Simulation summary

compound & space group & theory & result \\
\hline
CoLa2Ru & Amm2 & r2SCAN & bulk elastic modulus 43 GPa \\
Ba4O3 & Cmcm & r2SCAN & mass per unit volume 6.02 g/cm3; formation energy with respect to competing phases 279 meV per atom; cohesive energy (E_coh) 4.48 eV per atom; D(E_F) 0.36 per eV per atom \\
BiCa2NbO6 & R3 & r2SCAN & shear modulus 47 GPa; Young's modulus 125 GPa \\
GdAg2RhC16N12 & Pm & r²SCAN+rVV10 & mass per unit volume 2.82 g/cm3; formation energy with respect to competing phases 553 meV per atom; cohesive energy (E_coh) 5.78 eV per atom \\